Calculated properties

| Compound | Symmetry | Theory | Result |
|---|---|---|---|
| rubidium niobium fluoride RbNbF₅ | C2/c | r²SCAN | nearest neighbours (Nb–F) 1.94 Å; nearest neighbours (Rb–F) 2.85 Å |
| Sc-Co-Al compound ScCo₂Al | P4/mmm | r²SCAN | nearest neighbours (Co–Al) 2.58 Å; nearest neighbours (Sc–Co) 2.58 Å |
| Ba-Pt-Sn compound Ba₂Pt₂Sn | C2/c | r²SCAN | nearest neighbours (Pt–Sn) 2.76 Å; nearest neighbours (Ba–Pt) 3.27 Å |
| Ca2AgIn7 | P-4m2 | r²SCAN | nearest neighbours (In–In) 2.76 Å; nearest neighbours (Ag–In) 2.86 Å; nearest neighbours (Ca–In) 3.49 Å |
| Au12Zn3In | P4/mmm | r²SCAN | nearest neighbours (Au–Zn) 2.84 Å; nearest neighbours (Au–Au) 2.85 Å; nearest neighbours (Au–In) 2.91 Å |
| Mn-Fe-Ru compound MnFeRu₂ | P4/mmm | r²SCAN | nearest neighbours (Fe–Ru) 2.58 Å; nearest neighbours (Mn–Ru) 2.58 Å |
| Ti2S3 | P21/m | r²SCAN | nearest neighbours (Ti–S) 2.39 Å |
| copper gold germanide CuAu₈Ge₂ | C2/m | r²SCAN | nearest neighbours (Cu–Au) 2.63 Å; nearest neighbours (Au–Ge) 2.71 Å |
| Y-Ir-Zn compound Y₂Ir₂Zn₁₅ | R3̄m | r²SCAN | nearest neighbours (Zn–Zn) 2.51 Å; nearest neighbours (Ir–Zn) 2.67 Å; nearest neighbours (Y–Ir) 2.87 Å |
| cesium sodium lead bromide Cs₃Na₃PbBr₈ | R3̄m | r²SCAN+rVV10 | nearest neighbours (Na–Br) 3.00 Å; nearest neighbours (Pb–Br) 3.04 Å; nearest neighbours (Cs–Br) 3.55 Å |
| FeCo2Ir | P4/mmm | r²SCAN | nearest neighbours (Co–Co) 2.57 Å; nearest neighbours (Fe–Ir) 2.57 Å |
| lithium calcium lanthanum sulfide LiCaLaS₃ | Pnma | r²SCAN | nearest neighbours (Li–S) 2.31 Å; nearest neighbours (La–S) 2.87 Å; nearest neighbours (Ca–S) 2.88 Å |
| lithium silver neptunium sulfide LiAg₃Np₂S₆ | C2/m | r²SCAN | nearest neighbours (Np–S) 2.57 Å; nearest neighbours (Ag–S) 2.58 Å; nearest neighbours (Li–S) 2.67 Å |
| Co-Ni-Ir compound Co₃Ni₃Ir | P6₃/m | r²SCAN | nearest neighbours (Ni–Ni) 2.46 Å; nearest neighbours (Co–Ni) 2.48 Å; nearest neighbours (Co–Ir) 2.52 Å |
| Cu-Ag-In compound CuAgIn₄ | I4/mcm | r²SCAN | nearest neighbours (Cu–Ag) 2.80 Å; nearest neighbours (Cu–In) 2.83 Å |
| hafnium chromium phosphide HfCr₆P₄ | P6̄m2 | r²SCAN | nearest neighbours (Cr–P) 2.31 Å; nearest neighbours (Hf–P) 2.76 Å |
| Fe-Ni-Pd compound FeNi₂Pd₉ | P4/mmm | r²SCAN | nearest neighbours (Ni–Pd) 2.69 Å; nearest neighbours (Fe–Pd) 2.71 Å; nearest neighbours (Pd–Pd) 2.71 Å |
| indium telluride InTe₃ | Cmcm | r²SCAN+rVV10 | nearest neighbours (In–Te) 2.92 Å; nearest neighbours (Te–Te) 3.10 Å |
| Hf-Au-Zn compound HfAuZn₂ | Cmcm | r²SCAN | nearest neighbours (Zn–Zn) 2.44 Å; nearest neighbours (Au–Zn) 2.58 Å; nearest neighbours (Hf–Au) 2.84 Å |
| La₃Rh₂B₂P₃ | I4/mmm | r²SCAN | nearest neighbours (B–P) 1.98 Å; nearest neighbours (Rh–B) 2.23 Å; nearest neighbours (La–P) 2.91 Å |
| rubidium potassium zinc antimonide RbK₃ZnSb₂ | P6₃/mmc | r²SCAN+rVV10 | nearest neighbours (Zn–Sb) 2.47 Å; nearest neighbours (Rb–Zn) 3.49 Å; nearest neighbours (K–Sb) 3.50 Å; nearest neighbours (K–K) 3.88 Å |
| titanium aluminum nitride Ti₃AlN | Cmcm | r²SCAN | nearest neighbours (Ti–N) 2.06 Å; nearest neighbours (Ti–Al) 2.73 Å |
| titanium molybdenum antimonide Ti₂MoSb | P4/mmm | r²SCAN | nearest neighbours (Ti–Ti) 2.77 Å; nearest neighbours (Ti–Mo) 2.80 Å; nearest neighbours (Ti–Sb) 2.88 Å |
| CsNaVCl6 | C2 | r²SCAN+U+rVV10 | nearest neighbours (V–Cl) 2.30 Å; nearest neighbours (Na–Cl) 2.72 Å; nearest neighbours (Cs–Cl) 3.40 Å |
| LaAgMo2O8 | P-3m1 | r²SCAN | nearest neighbours (Mo–O) 1.71 Å; nearest neighbours (La–O) 2.40 Å; nearest neighbours (Ag–O) 2.55 Å |
| nickel ruthenium germanide Ni₁₄RuGe | Amm2 | r²SCAN | nearest neighbours (Ni–Ni) 2.45 Å; nearest neighbours (Ru–Ge) 2.48 Å |
| La-Mg-Sn compound La₆MgSn | P4/mmm | r²SCAN | nearest neighbours (La–La) 3.56 Å; nearest neighbours (La–Sn) 3.56 Å; nearest neighbours (La–Mg) 3.60 Å |
| strontium calcium tin oxide SrCa₃Sn₄O₁₂ | Pm | r²SCAN | nearest neighbours (Sn–O) 2.05 Å; nearest neighbours (Ca–O) 2.33 Å; nearest neighbours (Sr–O) 2.45 Å |
| Zn₄MnTe₄Se | I4̄ | r²SCAN+rVV10 | nearest neighbours (Zn–Se) 2.47 Å; nearest neighbours (Zn–Te) 2.63 Å; nearest neighbours (Mn–Te) 2.70 Å |
| Li4Tb3TmSe8 | R-3m | r²SCAN | nearest neighbours (Li–Se) 2.83 Å; nearest neighbours (Tm–Se) 2.83 Å; nearest neighbours (Tb–Se) 2.86 Å |
| rubidium beryllium tin bromide RbBeSnBr₅ | C2/c | r²SCAN+rVV10 | nearest neighbours (Be–Br) 2.20 Å; nearest neighbours (Sn–Br) 2.82 Å; nearest neighbours (Rb–Br) 3.26 Å |
| C₁₅H₁₀N₂O | P1̄ | r²SCAN+rVV10 | nearest neighbours (C–H) 1.08 Å; nearest neighbours (C–N) 1.16 Å; nearest neighbours (C–O) 1.34 Å; nearest neighbours (C–C) 1.38 Å |